Computed values

breaking of the Al-P bond in a cluster model of AlP, Al(OH)₂(H₂O)-PH₂, on reaction with HCl in the aqueous phase, route starting with metal binding of the new group, in 1 M pre-associated etchant with 3 extra explicit solvent waters / PBE0-D3(BJ)/SMD//B3LYP-D4 (remark: this method missed its lab check; the metal has fewer neighbors than in many solids, so may react far more easily than its film; the metal may hold too few waters; ωB97M-V's barriers on metals are below measured ones) / overall free-energy barrier ΔG‡ (25 °C, largest climb from the reactants or any earlier minimum): 36.4 kJ mol⁻¹ / log10(k_Eyring/s⁻¹) per bond at 25 °C with 1 mol/L pre-associated etchant: 6.4